First-principles data

compound  case  method  smallest-magnitude principal ⁹Be hyperfine value [MHz]  middle in absolute value of the three ⁹Be principal hyperfine couplings [MHz]  ⁹Be hyperfine tensor principal value of greatest absolute size [MHz]
aluminum nitride (AlN)  B(Al)-Be(Al) associate, charge 0, spin 1/2, about C1 symmetry, nucleus: Be with 3 N at 1.70 to 1.71 Å, part of the defect, 2.74 Å from the atom with the most spin  HSE  0.04  1.61  1.65